Computed values

We ran DFT (r2SCAN) on Dy$_2$PbPd$_2$ (P4/mbm, No. 127) and found that its elastic stiffness constant C$_{11}$ is 137 GPa, its elastic stiffness constant C$_{12}$ is 70.7 GPa, its elastic stiffness constant C$_{13}$ is 73.0 GPa, its elastic stiffness constant C$_{33}$ is 123 GPa, its elastic stiffness constant C$_{44}$ is 35.0 GPa and its elastic stiffness constant C$_{66}$ is 33.7 GPa. We ran DFT (r2SCAN) on In$_8$Sn$_2$Zn (C2/m, No. 12) (remark: elastically unstable) and found that its elastic stiffness constant C$_{11}$ is 69.8 GPa, its elastic stiffness constant C$_{12}$ is 32.7 GPa, its elastic stiffness constant C$_{13}$ is 32.4 GPa, its elastic stiffness constant C$_{22}$ is 53.4 GPa, its elastic stiffness constant C$_{23}$ is 30.3 GPa and its elastic stiffness constant C$_{33}$ is 74.7 GPa. When C$_2$H$_{12}$F$_6$N$_2$Si (methylammonium hexafluorosilicate) (Pnnm, No. 58) is calculated with r2SCAN+rVV10, the elastic stiffness constant C$_{11}$ is 30.4 GPa, the elastic stiffness constant C$_{12}$ is 15.8 GPa, the elastic stiffness constant C$_{13}$ is 11.5 GPa, the elastic stiffness constant C$_{22}$ is 28.2 GPa, the elastic stiffness constant C$_{23}$ is 15.7 GPa and the elastic stiffness constant C$_{33}$ is 19.8 GPa. We ran DFT (r2SCAN) on Ca$_2$In (Pnma, No. 62) and found that its elastic stiffness constant C$_{11}$ is 42.6 GPa, its elastic stiffness constant C$_{12}$ is 18.7 GPa, its elastic stiffness constant C$_{13}$ is 13.0 GPa, its elastic stiffness constant C$_{22}$ is 65.4 GPa, its elastic stiffness constant C$_{23}$ is 21.1 GPa and its elastic stiffness constant C$_{33}$ is 60.8 GPa. We ran DFT (r2SCAN) on C$_2$HfSn$_2$Ti$_3$ (P3m1, No. 156) and found that its elastic stiffness constant C$_{11}$ is 268 GPa, its elastic stiffness constant C$_{12}$ is 75.9 GPa, its elastic stiffness constant C$_{13}$ is 83.9 GPa, its elastic stiffness constant C$_{33}$ is 273 GPa, its elastic stiffness constant C$_{44}$ is 100 GPa and its elastic stiffness constant C$_{14}$ is -2.9 GPa. We ran DFT (r2SCAN) on Al$_3$Sn$_4$Y$_2$ (Cmce, No. 64) and found that its elastic stiffness constant C$_{44}$ is 34.2 GPa, its elastic stiffness constant C$_{55}$ is 22.6 GPa and its elastic stiffness constant C$_{66}$ is 31.9 GPa. We ran DFT (r2SCAN) on γ-zirconium monohydride and found that its elastic stiffness constant C$_{11}$ is 196 GPa, its elastic stiffness constant C$_{12}$ is 57.7 GPa, its elastic stiffness constant C$_{13}$ is 93.8 GPa, its elastic stiffness constant C$_{33}$ is 198 GPa, its elastic stiffness constant C$_{44}$ is 64.0 GPa and its elastic stiffness constant C$_{66}$ is 8.7 GPa. When Mg2RhAu (P4/mmm) is calculated with DFT (r2SCAN), the elastic stiffness constant C$_{11}$ is 152 GPa, the elastic stiffness constant C$_{12}$ is 102 GPa, the elastic stiffness constant C$_{13}$ is 76.2 GPa, the elastic stiffness constant C$_{33}$ is 192 GPa, the elastic stiffness constant C$_{44}$ is 67.0 GPa and the elastic stiffness constant C$_{66}$ is 78.8 GPa. We ran DFT (r2SCAN) on La$_2$Sc (C2/m, No. 12) and found that its elastic stiffness constant C$_{44}$ is 28.9 GPa, its elastic stiffness constant C$_{55}$ is 21.0 GPa, its elastic stiffness constant C$_{66}$ is 21.4 GPa, its elastic stiffness constant C$_{15}$ is -5.1 GPa, its elastic stiffness constant C$_{25}$ is -6.0 GPa and its elastic stiffness constant C$_{35}$ is 10.0 GPa. We ran DFT (r2SCAN) on La2Rh4AlSi3 (P-4m2) and found that its elastic stiffness constant C$_{11}$ is 193 GPa, its elastic stiffness constant C$_{12}$ is 126 GPa, its elastic stiffness constant C$_{13}$ is 119 GPa, its elastic stiffness constant C$_{33}$ is 191 GPa, its elastic stiffness constant C$_{44}$ is 60.8 GPa and its elastic stiffness constant C$_{66}$ is 43.8 GPa. We ran DFT (r2SCAN) on Mo$_6$TiV$_5$ (Immm, No. 71) and found that its elastic stiffness constant C$_{11}$ is 284 GPa, its elastic stiffness constant C$_{12}$ is 161 GPa, its elastic stiffness constant C$_{13}$ is 229 GPa, its elastic stiffness constant C$_{22}$ is 352 GPa, its elastic stiffness constant C$_{23}$ is 161 GPa and its elastic stiffness constant C$_{33}$ is 285 GPa. When In$_2$La$_3$Zn (P4/mmm, No. 123) is calculated with DFT (r2SCAN), the elastic stiffness constant C$_{11}$ is 68.4 GPa, the elastic stiffness constant C$_{12}$ is 36.6 GPa, the elastic stiffness constant C$_{13}$ is 41.9 GPa, the elastic stiffness constant C$_{33}$ is 66.2 GPa, the elastic stiffness constant C$_{44}$ is 38.9 GPa and the elastic stiffness constant C$_{66}$ is 34.1 GPa. We ran r2SCAN+rVV10 on kermesite (antimony oxysulfide) (P-1, No. 2) and found that its elastic stiffness constant C$_{11}$ is 44.5 GPa, its elastic stiffness constant C$_{12}$ is 14.4 GPa, its elastic stiffness constant C$_{13}$ is 9.4 GPa, its elastic stiffness constant C$_{22}$ is 85.2 GPa, its elastic stiffness constant C$_{23}$ is 11.5 GPa and its elastic stiffness constant C$_{33}$ is 45.2 GPa. We ran DFT (r2SCAN) on Cu$_2$MgS$_2$Se$_2$Si (Fmm2, No. 42) and found that its elastic stiffness constant C$_{11}$ is 122 GPa, its elastic stiffness constant C$_{12}$ is 43.0 GPa, its elastic stiffness constant C$_{13}$ is 62.5 GPa, its elastic stiffness constant C$_{22}$ is 123 GPa, its elastic stiffness constant C$_{23}$ is 55.7 GPa and its elastic stiffness constant C$_{33}$ is 91.4 GPa. When CeRuB2 (No. 62) is calculated with DFT (r2SCAN), the elastic stiffness constant C$_{44}$ is 136 GPa, the elastic stiffness constant C$_{55}$ is 85.3 GPa and the elastic stiffness constant C$_{66}$ is 115 GPa. We ran DFT (r2SCAN) on Cu$_2$O$_3$Zn (Pmmn, No. 59) and found that its elastic stiffness constant C$_{11}$ is 331 GPa, its elastic stiffness constant C$_{12}$ is 110 GPa, its elastic stiffness constant C$_{13}$ is 116 GPa, its elastic stiffness constant C$_{22}$ is 149 GPa, its elastic stiffness constant C$_{23}$ is 55.0 GPa and its elastic stiffness constant C$_{33}$ is 105 GPa. We ran DFT (r2SCAN) on Ca2Pd2Cu4P5 (I4/mmm) and found that its elastic stiffness constant C$_{11}$ is 194 GPa, its elastic stiffness constant C$_{12}$ is 57.4 GPa, its elastic stiffness constant C$_{13}$ is 83.6 GPa, its elastic stiffness constant C$_{33}$ is 193 GPa, its elastic stiffness constant C$_{44}$ is 64.1 GPa and its elastic stiffness constant C$_{66}$ is 39.4 GPa. When CaIrPdGe2 (I-4m2) is calculated with DFT (r2SCAN), the elastic stiffness constant C$_{11}$ is 163 GPa, the elastic stiffness constant C$_{12}$ is 56.9 GPa, the elastic stiffness constant C$_{13}$ is 91.7 GPa, the elastic stiffness constant C$_{33}$ is 165 GPa, the elastic stiffness constant C$_{44}$ is 53.0 GPa and the elastic stiffness constant C$_{66}$ is 19.2 GPa. When CuMnP (Pnma, No. 62) is calculated with DFT (r2SCAN), the elastic stiffness constant C$_{11}$ is 164 GPa, the elastic stiffness constant C$_{12}$ is 47.9 GPa, the elastic stiffness constant C$_{13}$ is 70.3 GPa, the elastic stiffness constant C$_{22}$ is 174 GPa, the elastic stiffness constant C$_{23}$ is 69.6 GPa and the elastic stiffness constant C$_{33}$ is 208 GPa. When Ba$_2$F$_6$ORh (Cc, No. 9) is calculated with DFT (r2SCAN), the elastic stiffness constant C$_{11}$ is 102 GPa, the elastic stiffness constant C$_{12}$ is 44.9 GPa, the elastic stiffness constant C$_{13}$ is 45.7 GPa, the elastic stiffness constant C$_{22}$ is 97.3 GPa, the elastic stiffness constant C$_{23}$ is 51.4 GPa and the elastic stiffness constant C$_{33}$ is 124 GPa. We ran DFT (r2SCAN) on LiAgO (I4/mmm) and found that its elastic stiffness constant C$_{11}$ is 119 GPa, its elastic stiffness constant C$_{12}$ is 82.3 GPa, its elastic stiffness constant C$_{13}$ is 42.8 GPa, its elastic stiffness constant C$_{33}$ is 100 GPa, its elastic stiffness constant C$_{44}$ is 14.7 GPa and its elastic stiffness constant C$_{66}$ is 61.9 GPa. When As$_5$Sc$_6$Se (C2/m, No. 12) is calculated with DFT (r2SCAN), the elastic stiffness constant C$_{44}$ is 74.8 GPa, the elastic stiffness constant C$_{55}$ is 74.3 GPa, the elastic stiffness constant C$_{66}$ is 63.1 GPa, the elastic stiffness constant C$_{15}$ is -15.8 GPa, the elastic stiffness constant C$_{25}$ is 16.5 GPa and the elastic stiffness constant C$_{35}$ is 0.1 GPa. When MgFe$_2$(PO$_4$)$_2$(OH)$_2$·8H$_2$O (P-1, No. 2) is calculated with r2SCAN+U, the elastic stiffness constant C$_{44}$ is 21.5 GPa, the elastic stiffness constant C$_{55}$ is 32.7 GPa, the elastic stiffness constant C$_{66}$ is 29.7 GPa, the elastic stiffness constant C$_{14}$ is -0.1 GPa, the elastic stiffness constant C$_{15}$ is 0.2 GPa and the elastic stiffness constant C$_{16}$ is 3.2 GPa. When Ba$_2$Cu$_3$F$_2$O$_4$ (I4/mmm, No. 139) is calculated with DFT (r2SCAN), the elastic stiffness constant C$_{11}$ is 246 GPa, the elastic stiffness constant C$_{12}$ is 102 GPa, the elastic stiffness constant C$_{13}$ is 35.5 GPa, the elastic stiffness constant C$_{33}$ is 41.2 GPa, the elastic stiffness constant C$_{44}$ is 9.3 GPa and the elastic stiffness constant C$_{66}$ is 56.1 GPa.